Crystal	System	Theory	Remark	Ni 2p3/2 BE (vs. EF, one-point calibration to experiment) [eV]
pristine NiSi(010) in the Pnma setting with b as the smallest lattice parameter	surface Ni atom (bonded to 4 Si, and to Cl of the adsorbate; 0.2 Å above the adsorbate-free surface's top heavy atom) beside intact adsorbed SiMe2Cl2, 0.89 nm⁻² coverage	r²SCAN ΔSCF on r²SCAN+rVV10 geometries	its lab check passed, but had no case like this; the thin slab distorts; the surface is metastable, as it has a lower form; its calibration, in a metal, may not carry over; at best metastable, as a reacted form is lower	852.87